Computed values

- MgEu4C3P2 (C2, monoclinic): DFT (r2SCAN) heat of formation -0.67 eV atom⁻¹
- Cd(OH)Cl (P-3m1): DFT (r2SCAN) heat of formation -1.22 eV atom⁻¹; vs experiment: Cd(OH)Cl (P63mc): formation enthalpy -119 kcal/mol, or -1.29 eV/atom (298 K)
- Sc2(CN2)3 (scandium carbodiimide) (R-3c, rhombohedral): hybrid DFT (HSE06) heat of formation -0.78 eV atom⁻¹
- NbAc2LiO6 (P21/c, monoclinic): DFT (r2SCAN) heat of formation -3.31 eV atom⁻¹